beta-Si₃N₄, V(N)–Si(N), charge -3, spin 1/2, on the N site with 3 Si at a mean 1.74 Å and the N site with 3 Si at a mean 1.74 Å, about C1 symmetry / PBEsol on HSE06 geometries / net spin magnetization summed over all N sites 0.29 electrons / net spin magnetization summed over all Si sites 0.71 electrons
diamond cubic Si in Fd3̄m, no. 227, Oᵢ–Nᵢ, charge 0, spin 1/2, about Cs symmetry / r2SCAN on HSE06 geometries (remark: this charge is never the stable one) / net spin magnetization summed over all N sites 0.02 electrons / net spin magnetization summed over all O sites 0.01 electrons / net spin magnetization summed over all Si sites 0.96 electrons
wurtzite ZnO in P6₃mc, no. 186, V(Zn)–N(O), charge 0, spin 1/2, about C1 symmetry / r2SCAN on HSE06 geometries (remark: this charge is never the stable one) / net spin magnetization summed over all N sites 0.70 electrons / net spin magnetization summed over all O sites 0.27 electrons / net spin magnetization summed over all Zn sites 0.04 electrons
sinoite (Si₂N₂O), V(N)–O(N), charge -1, spin 1/2, about C1 symmetry / HSE06 / net spin magnetization summed over all N sites 0.20 electrons / net spin magnetization summed over all O sites 0.11 electrons / net spin magnetization summed over all Si sites 0.69 electrons
α-quartz SiO₂, Sn(Si)–N(O), charge 0, spin 1/2, about C1 symmetry / r2SCAN on HSE06 geometries / net spin magnetization summed over all N sites 0.90 electrons / net spin magnetization summed over all O sites 0.09 electrons / net spin magnetization summed over all Si sites 0.00 electrons / net spin magnetization summed over all Sn sites 0.00 electrons